DFT results

InGaZnO₄ in the amorphous phase, In atom (bonded to 6 O; 3.20 Å from the defect) at interstitial H (charge -1; as H on metal; nearest metals Ga at 1.6 Å, Zn at 2.9 Å, Ga at 3.2 Å, In at 3.2 Å and Ga at 3.3 Å)
functional: LAK on r2SCAN geometries
remark: such values missed their lab check, which had only other elements; a learned potential made the glass; usually not the lowest form at this charge
quadrupole coupling C_Q of ¹¹⁵In: 403 MHz